Formula & Case & Method & Remark & Standard-state reduction potential referenced to SHE [V] \\
\hline
the aqueous half-reaction [SnF(OH)3(H2O)2] + 2 H⁺ + 2 e⁻ ⇌ [SnF(OH)(H2O)2] + 2 H2O & - & ωB97M-V/SMD//B3LYP-D4 with no outer waters & this method missed its lab check; the method's mean absolute error on like measurements is 0.49 V & 0.30 \\
the aqueous half-reaction [Cu(C2H3N3)2(H2O)3]²⁺ + e⁻ ⇌ [Cu(C2H3N3)2]⁺ + 3 H2O & ligand, in any protonation state: 1,2,4-triazole & PBE0-D3(BJ)/SMD//B3LYP-D4 with no outer waters and a literature proton hydration energy & the same calculation in ωB97M-V/SMD missed its lab check; the method's mean absolute error on like measurements is 0.38 V & 0.80 \\
aqueous half-reaction [MnF4(H2O)2]⁻ + e⁻ ⇌ [MnF4(H2O)2]²⁻ & - & ωB97M-V/SMD//B3LYP-D4 with 12 explicit outer waters & the method's mean absolute error on like measurements is 0.19 V & 0.52 \\
redox pair [Ru(SO4)(H2O)5]⁺/[Ru(SO4)(H2O)5]⁰ (aqueous, n = 1) & ligand, in any protonation state: sulfate & LC-ωPBE-D3(BJ)/SMD//B3LYP-D4 with no outer waters and a literature proton hydration energy & the same calculation in ωB97M-V/SMD missed its lab check; the method's mean absolute error on like measurements is 0.44 V; a structure keeps a stray imaginary mode & 0.31 \\
aqueous half-reaction [WO2(OH)(H2O)3]⁺ + e⁻ ⇌ [WO(OH)3(H2O)2] & - & r²SCAN-D4/SMD//B3LYP-D4 with no outer waters and a literature proton hydration energy & the same calculation in ωB97M-V/SMD missed its lab check; the method's mean absolute error on like measurements is 0.26 V & -0.53 \\
aqueous half-reaction [SeO2(OH)2] + 2 e⁻ ⇌ [SeO3]²⁻ + H2O & - & r²SCAN-D4/SMD//B3LYP-D4 with no outer waters and a literature proton hydration energy & the same calculation in ωB97M-V/SMD missed its lab check; the method's mean absolute error on like measurements is 0.26 V & 0.50 \\
aqueous half-reaction [CrO2Cl2(H2O)2] + 3 H⁺ + 3 e⁻ ⇌ [CrCl2(OH)(H2O)3] & - & r²SCAN-D4/SMD//B3LYP-D4 with no outer waters & the same calculation in ωB97M-V/SMD missed its lab check; the method's mean absolute error on like measurements is 0.26 V & 1.12 \\
aqueous half-reaction [Cu(H2NSO3)(H2O)5]⁺ + e⁻ ⇌ [Cu(H2NSO3)(H2O)3] + 2 H2O & ligand, in any protonation state: sulfamate & ωB97M-V/SMD//B3LYP-D4 with no outer waters and a literature proton hydration energy & this method missed its lab check; the method's mean absolute error on like measurements is 0.49 V & 0.71 \\
coupled transfer of 2 e⁻ and 2 H⁺ to the [Pt(OH)5(H2O)]⁻ anion in water to form [Pt(OH)3(H2O)]⁻ plus 2 H2O & - & ωB97M-V/C-PCM//B3LYP-D4 with no outer waters & the same calculation in ωB97M-V/SMD missed its lab check & 0.92 \\
aqueous half-reaction [Fe(NH2OH)(H2O)5]³⁺ + e⁻ ⇌ [Fe(NH2OH)(H2O)5]²⁺ & ligand, in any protonation state: hydroxylamine & PBE0-D3(BJ)/SMD//B3LYP-D4 with no outer waters and a literature proton hydration energy & the same calculation in ωB97M-V/SMD missed its lab check; the method's mean absolute error on like measurements is 0.38 V & 1.26 \\
aqueous half-reaction [Cu(C4H5NO4)(H2O)3] + e⁻ ⇌ [Cu(C4H5NO4)(H2O)]⁻ + 2 H2O & ligand, in any protonation state: iminodiacetate & PBE0-D3(BJ)/SMD//B3LYP-D4 with 12 explicit outer waters & the method's mean absolute error on like measurements is 0.19 V & -0.27 \\
aqueous half-reaction [WO(OH)2(H2O)3]²⁺ + H⁺ + e⁻ ⇌ [WO(OH)(H2O)4]²⁺ & - & PBE0-D3(BJ)/SMD//B3LYP-D4 with no outer waters & the same calculation in ωB97M-V/SMD missed its lab check; the method's mean absolute error on like measurements is 0.38 V & 0.05 \\